DFT results

* CoAl deposited on AlN(0001): r²SCAN interfacial energy γ 1.68 J/m²